Crystal & Symmetry & expt. & Method & Remark & Calculated electronic band gap [eV] \\
\hline
Tm6CoTe2 & P-62m & - & r²SCAN & 4f levels left out & 0.00 \\
Ca$_{2}$MgCl$_{6}$ & C2/m & - & r2SCAN+U+rVV10 & - & 5.72 \\
CoAl$_{3}$O$_{6}$ & R3 & - & HSE & - & 4.77 \\
Zn$_{4}$Si$_{2}$O$_{7}$(OH)$_{2}$·H$_{2}$O & Imm2 & - & DD-r2SCANH with spin-orbit coupling & - & 7.50 \\
ZrSnO$_{4}$ & P2/c & - & DD-RSH-CAM with spin-orbit coupling & - & 6.51 \\
CaGeN$_{2}$ & I-42d & - & r2SCAN+rVV10 & - & 3.33 \\
Pr3Si2S8I & C2/c & - & HSE & 4f levels left out & 3.51 \\
Y$_{6}$Tl$_{2}$C & Fm-3m & - & r²SCAN & - & 0.00 \\
NdPdCl & P-3m1 & - & HSE & 4f levels left out & 1.04 \\
Mg$_{2}$HgTe$_{3}$ & Imm2 & - & r²SCAN & - & 1.66 \\
La$_{2}$Pt$_{4}$ZnSi$_{3}$ & P-4m2 & - & r²SCAN & - & 0.00 \\
CsPrTa$_{2}$O$_{7}$ & P4/mmm & - & HSE & 4f levels left out & 3.69 \\
SrLuCuS$_{3}$ & Cmcm & - & HSE & - & 2.23 \\
CdTi(BO$_{3}$)$_{2}$ & R-3 & - & HSE & - & 4.52 \\
MgTiN2 & R-3m & - & HSEsol & - & 1.24 \\
Ca$_{2}$PbSi$_{3}$O$_{9}$ & P-1 & - & DD-RSH-CAM with spin-orbit coupling & - & 7.10 \\
Hf2Cr3Si & P63/mmc & - & r²SCAN & - & 0.00 \\
SrPd$_{4}$Si$_{2}$ & Cmmm & - & r²SCAN & - & 0.00 \\
BaZnSi & P6$_{3}$/mmc & - & optB86b-vdW & - & 0.00 \\
CdZn$_{2}$Te$_{3}$ & Cc & - & HSEsol & - & 1.94 \\
MnCu$_{5}$ & C2/m & - & r²SCAN & - & 0.00 \\
MgHgTe2 & P-4m2 & - & HSE & - & 1.36 \\
C15 LuCo$_{2}$ & - & band gap 0 eV (a metal, no gap) & r²SCAN & - & 0.00 \\
BeSnAsP & Cc & - & r2SCAN+rVV10 & - & 0.96 \\
Mg$_{2}$Ga$_{2}$Se$_{4}$S & P-3m1 & - & HSE & - & 1.55 \\
Li$_{2}$Fe$_{3}$F$_{8}$ & P4$_{3}$32 & - & r2SCAN+U & - & 3.02 \\
tau-Co$_{21}$Al$_{2}$B$_{6}$ & - & - & r²SCAN & - & 0.00 \\
Sc$_{2}$SnTe$_{4}$ & C2/m & - & HSE & - & 0.44 \\
LiIn$_{4}$AlSe$_{8}$ & P-42m & - & HSE & - & 1.89 \\
Mg$_{3}$PtAl$_{3}$Ge$_{2}$ & P-62m & - & GGA-PBEsol & - & 0.00 \\
CuIn$_{2}$AsS$_{2}$ & I-4m2 & - & HSE & - & 0.70 \\
MgGa$_{2}$SnN$_{4}$ & I-42m & - & G0W0 with spin-orbit coupling & - & 2.67 \\